{"compound": "the gas-phase dissociation RuCp(SiH3)(CO)2⁻ → RuCp(CO)2⁻ + SiH3", "method": "ωB97M-V//ωB97X-D3(BJ)", "remark": "not checked against measurements", "dissociation energy D_0 [eV]": 1.66}
{"compound": "amorphous InGaO_x (In/Ga = 1/5)", "system": "Ga atom (bonded to 6 O; 3.71 Å from the defect) at an O vacancy (charge +2; the missing O was bonded to 2 In and 2 Ga; nearest metals Ga at 2.0 Å, In at 2.4 Å, In at 3.0 Å, Ga at 3.1 Å and In at 3.3 Å)", "method": "r²SCAN", "remark": "such values missed their lab check; a learned potential made the glass; includes a lasting rearrangement of the glass", "⁷¹Ga quadrupolar coupling constant C_Q [MHz]": -12.4, "asymmetry parameter of the nuclear quadrupole interaction": 0.47}
{"compound": "the reaction CH3OH* → CH3* + OH* on Si-terminated Mo3Si(110)", "method": "harmonic transition-state theory on optB88-vdW//rev-vdW-DF2", "remark": "the same calculation in rev-vdW-DF2 missed its lab check on barriers", "200 °C forward rate constant, log10(k/s⁻¹)": -0.4, "300 °C forward rate constant, log10(k/s⁻¹)": 2.0, "400 °C forward rate constant, log10(k/s⁻¹)": 3.7, "log10 of the reverse rate constant in s⁻¹ at 300 °C, per site at unit coverages": -9.6, "reactive sticking coefficient at 300 °C (log10)": -8.2}
{"compound": "CH2CHOH_ads on iridium (111)", "method": "rev-vdW-DF2", "nearest-neighbour C_ads–Ir_surf distance [Å]": 2.12, "nearest-neighbour O_ads–Ir_surf distance [Å]": 2.26, "C–H bond distance in the adsorbate [Å]": 1.10, "r(C–C) within the adsorbate [Å]": 1.49, "C–O bond distance in the adsorbate [Å]": 1.47, "O–H bond distance in the adsorbate [Å]": 0.99}
{"compound": "InGaZnO4 (amorphous, quench rate = 3 K/ps)", "system": "O atom (neighbours Ga at 1.81 Å (which has 4 O), Ga at 1.84 Å (4 O), In at 2.21 Å (6 O); H at 2.24 Å; 2.24 Å from the defect) at an O vacancy holding two H (charge 0; as two H on metals; the missing O was bonded to 2 In and 1 Zn; nearest metals In at 2.0 Å, In at 2.1 Å, Zn at 2.2 Å, Ga at 2.9 Å and Zn at 3.3 Å)", "method": "r²SCAN", "remark": "such values missed their lab check; a learned potential made the glass", "electric quadrupole coupling constant C_Q of the O-17 nucleus [MHz]": 5.23, "asymmetry parameter of the nuclear quadrupole interaction": 0.49}
{"compound": "MeOH adsorbed on α-quartz SiO2(0001) with 9.7 geminal silanols per nm²", "system": "coverage 0.70 per nm², intact", "method": "r²SCAN+rVV10", "substrate deformation energy E_def,sub [eV]": 0.30, "deformation energy of the adsorbate [eV]": 0.01, "interaction energy of adsorbate and substrate frozen in their adsorbed geometries [eV]": -0.96, "nonlocal dispersion contribution to the adsorption energy [eV]": -0.14, "ZPE change on adsorption [eV]": 0.07, "highest harmonic wavenumber of the adsorbate [cm^-1]": 3494}
{"compound": "the reaction Mo(C2H4)I3* → MoI3* + C2H4* on Mo(110)", "method": "rev-vdW-DF2", "remark": "this method puts whole depositions too far uphill; a bond is so stretched that an adsorbate may be little more than its pieces", "reaction energy for separately adsorbed reactants and products [eV]": -0.29}
{"compound": "aqueous-phase reaction between H2O2 and GeF2(SiH3)2 forming H2O and GeF2(SiH3)(OSiH3)", "system": "undissociated molecules at 1 mol/L in pure water, no explicit solvent", "method": "PBE0-D3(BJ)/SMD//B3LYP-D4", "remark": "checked against only a few measurements", "G(products) − G(reactants) at 25 °C [kJ mol⁻¹]": -427.8}
{"compound": "monoclinic HfO2", "space_group": "#14", "system": "Fe interstitial, charge +2, spin 2, about Ci symmetry, nucleus: Hf with 7 O at 2.04 to 2.22 Å, 2.99 Å from the atom with the most spin, mean of 2 alike", "method": "HSE", "site spin magnetisation (Voronoi-cell integration) [electrons]": -0.001, "d-orbital spin population in the atom's PAW sphere [electrons]": -0.002}
{"compound": "the aqueous cleavage of the Si-N bond of Si(NH2)2F-NHSiH3 (a cluster model of silicon nitride) by acid hydrolysis with H3O⁺", "system": "no further explicit waters, etchant at 1 mol/L, an alternative to the lowest path found, associative path", "method": "LC-ωPBE-D3(BJ)/SMD//B3LYP-D4", "remark": "this method missed its lab check; with so few waters the separated reactants lie too high, so the etchant seems too reactive; ωB97M-V's Si-N barriers are far below those from measured etch rates", "activation free energy at 25 °C (largest rise from the reactants or any earlier minimum) [kJ mol⁻¹]": 137.4}
{"compound": "β-Si3N4", "space_group": "P63/m", "system": "B on N's site, 2c (on the threefold axis) N site, neutral, B relaxed off the site, 1e20 defects/cm³", "method": "r²SCAN + T-matrix and Boltzmann transport", "remark": "this method missed its lab check; this method makes the pure crystal's conductivity far too high", "average defect scattering rate of 2 THz phonons from mass contrast alone [ns⁻¹]": 0.0016, "average defect scattering rate of 3 THz phonons from mass contrast alone [ns⁻¹]": 0.011, "average defect scattering rate of 4 THz phonons from mass contrast alone [ns⁻¹]": 0.022, "average defect scattering rate of 6 THz phonons from mass contrast alone [ns⁻¹]": 0.16, "average defect scattering rate of 8 THz phonons from mass contrast alone [ns⁻¹]": 0.83, "average defect scattering rate of 12 THz phonons from mass contrast alone [ns⁻¹]": 5.5}
{"compound": "TaBr adsorbed on Al-terminated Al3Ta(110)", "method": "rev-vdW-DF2", "remark": "this method missed its lab check", "ΔE_f (vs. Ta(s), HBr(g), H2(g)) [eV]": -0.24}
{"compound": "COOH* dissociation into CO* and OH* on Ru(10-11)", "method": "harmonic transition-state theory on r²SCAN+rVV10//rev-vdW-DF2", "remark": "the same calculation in rev-vdW-DF2 missed its lab check on barriers", "200 °C forward rate constant, log10(k/s⁻¹)": 8.0, "300 °C forward rate constant, log10(k/s⁻¹)": 9.1, "400 °C forward rate constant, log10(k/s⁻¹)": 9.9, "log10 of the reverse rate constant in s⁻¹ at 300 °C, per site at unit coverages": -1.8}
{"compound": "the gas-phase dissociative ionization e⁻ + La(vinyl)Cl2 → La(vinyl)Cl⁺ + Cl + 2 e⁻", "method": "PBE0-D3(BJ)//ωB97X-D3(BJ)", "remark": "not checked against measurements", "thermochemical onset at 0 K [eV]": 10.66}
{"compound": "Cl-terminated Si(111)", "system": "reaction H2(g) + Cl* → H* + HCl(g) (exchange with a surface group; the two bonds swap partners) at a surface Si atom, 1.15 nm² cell", "method": "RPBE//r²SCAN+rVV10", "remark": "not checked against measurements", "adsorption energy before reaction, E(adsorbed) − E(separated) [eV]": 0.00, "reaction energy with both reactants and products at infinite separation [eV]": 0.39, "ΔE_rxn from the separated reactants to the adsorbed products, prior to desorption [eV]": 0.44, "desorption energy of the gaseous product [eV]": -0.05}
{"compound": "wurtzite GaN with 16.7% Zn and 16.7% Ti on the cation sublattice", "system": "stress-free, one quasi-random Ga32Zn8Ti8N48 cell, single domain", "method": "r²SCAN+rVV10", "remark": "not checked against measurements", "elastic constant C11 [GPa]": 314, "elastic constant C12 [GPa]": 139, "elastic constant C13 [GPa]": 114, "elastic constant C33 [GPa]": 320, "elastic constant C44 [GPa]": 79}